DFT results

Compound	Symmetry	Functional	Volume [Å³/atom]
tetragonal BaMg9In2	#141	r2SCAN	25.4
Ac2Fe2Ge2N	C2/m	r2SCAN	20.7